DFT results

film of ZrN(100) [Fm-3m] on LaCd(100) [Pm-3m], fit 2 | r2SCAN+rVV10 | ideal work of separation 1.59 J/m² | minimum atom–atom distance between film and substrate 2.65 Å | ΔΦ (ZrN relative to LaCd) -0.643 eV
TaOs4Al3 (space group #229) | r²SCAN | net spin moment 0.00 μB/atom
Pmmn Ag3Sn(001) on R-3m CuAlO2(01-12) | r2SCAN+rVV10 with HSE06 band edges (remark: this method failed a lab check: a barrier's change between two metals on one substrate) | Φ_Bn 1.62 eV | Φ_Bp 1.88 eV
film of TaSb2(001) [C2/m] on As2Se3(010) [P21/c] | r2SCAN+rVV10 (remark: this method failed a lab check: work of separation) | ideal work of separation 1.99 J/m²
single-layer GaSe in contact with Au(111) | r2SCAN+rVV10 with HSE06 band edges (remark: this method failed a lab check: a barrier's change between two contacts, against spectra) | Φ_Bn 1.08 eV | Φ_Bp 1.91 eV
film of BaZrO3(110) [Pm-3m] on Zn2SnO4(010) [Imma] [spinel (110)] | r2SCAN+rVV10 | ideal work of separation 2.16 J/m² | minimum atom–atom distance between film and substrate 1.95 Å | interfacial dipole energy -0.310 eV
Imm2 Cu2SnTe3(010) on Fm-3m NaCl(100) | r2SCAN+rVV10 (remark: this method failed a lab check: work of separation) | ideal work of separation 0.168 J/m²
GeAsSe(001) [Pnna] covered by Ar(100) [Fm-3m] | r2SCAN+rVV10 with HSE06 band edges | valence-band offset (Ar minus GeAsSe) -4.95 eV | conduction-band offset (Ar minus GeAsSe) 3.19 eV
LaTe(100) [Fm-3m]/MgO(100) [Fm-3m] Schottky contact | r2SCAN+rVV10 with HSE06 band edges (remark: this method failed a lab check: a barrier's change between two metals on one substrate) | Φ_Bn 2.41 eV | Φ_Bp 4.28 eV
film of InP(110) [F-43m] on Gd2Ti2O7(110) [Fd-3m] | r2SCAN+rVV10 | ideal work of separation 0.304 J/m² | minimum atom–atom distance between film and substrate 1.65 Å | interfacial dipole energy 1.21 eV
interface of CdSe0.3125Te0.6875 with In0.75Al0.25As0.75Sb0.25, strained to CdSe0.6875Te0.3125 (110) | HSE06 with spin–orbit coupling | valence-band offset (CdSe0.3125Te0.6875 minus In0.75Al0.25As0.75Sb0.25) -0.368 eV | theoretical E_g(CdSe0.3125Te0.6875) 1.10 eV | theoretical E_g(In0.75Al0.25As0.75Sb0.25) 0.187 eV
film of Ir(110) [Fm-3m] on CoSi2(110) [Fm-3m], fit 2 | r2SCAN+rVV10 | ideal work of separation 5.23 J/m² | minimum atom–atom distance between film and substrate 2.37 Å | ΔΦ (Ir relative to CoSi2) 0.188 eV
film of WO3(001) [P4/nmm] on Gd2Ti2O7(100) [Fd-3m] | r2SCAN+rVV10 | ideal work of separation 0.935 J/m² | minimum atom–atom distance between film and substrate 1.99 Å | interfacial dipole energy 0.470 eV
Ti on amorphous ZrO2 | r²SCAN (remark: a learned potential made the glass; this method failed a lab check: effective work function on HfO₂) | Φ_m,eff 3.74 eV
film of HfO2(100) [P42/nmc] on TiO2(110) [P42/mnm] | r2SCAN+rVV10 | ideal work of separation 1.47 J/m² | minimum atom–atom distance between film and substrate 1.73 Å | interfacial dipole energy -1.46 eV
film of InP(111)A [F-43m] on InSe(0001) [P63/mmc], fit 2 | r2SCAN+rVV10 | ideal work of separation 0.384 J/m² | minimum atom–atom distance between film and substrate 3.09 Å | interfacial dipole energy -0.0259 eV
Sr2Cd2SbAsF2 (space group R3m) | an estimate of the branch point (r2SCAN+rVV10) | E_CNL − E_V -0.58 eV
film of LaCd(100) [Pm-3m] on CaO(100) [Fm-3m] | r2SCAN+rVV10 | minimum atom–atom distance between film and substrate 2.33 Å | interfacial dipole energy 1.60 eV
PtSi–ZnTe(110) interface | r2SCAN with HSE06 band edges (remark: this method failed a lab check: a barrier's change between two contacts on one III–V crystal; this method failed a lab check: a barrier's change between two nitrides or other such compounds on Si or Ge) | Φ_Bn 1.01 eV | Φ_Bp 0.946 eV
Zr2W3Re (space group #166), partner: Zn(0001), face: (1 0 1) | r2SCAN+rVV10 | interfacial adhesion work W_adh with Zn(0001) at the r²SCAN+rVV10 level 3.83 J/m² | wetting ratio W_ad/2γ with Zn(0001) (r²SCAN+rVV10) 3.22
TiVW2 (space group #225) | r²SCAN | crystallographic density D_x 12.84 g/cc | formation energy with respect to competing phases 111 meV per atom | cohesive energy 6.28 eV per atom | total density of states (TDOS) at E_F 1.14 per eV per atom
Au/Re metal–metal heterointerface | r²SCAN | interfacial energy 1.24 J/m² | ideal work of separation 2.39 J/m²
R-3c LaAlO3(10-14) on P-4m2 Si3Ge(112) [diamond structure (110)] | r2SCAN+rVV10 with HSE06 band edges | valence-band offset (LaAlO3 minus Si3Ge) -4.69 eV | conduction-band offset (LaAlO3 minus Si3Ge) -0.268 eV
Ir on In2AsP(001) | r²SCAN | interfacial energy 0.617 J/m²